Ba₃Sb₂O (No. 55) by r2SCAN+rVV10 -> net magnetic moment 0.0 μB per atom
La5Au2Bi3Sb2 (R3m) by r2SCAN+D4 -> net magnetic moment 0.0 μB per atom
Cs₃Sr₂F₇ (No. 139) by r2SCAN+rVV10 -> net magnetic moment 0.0 μB per atom
Na2Mo7N12 (Cm) by r²SCAN -> net magnetic moment 0.0 μB per atom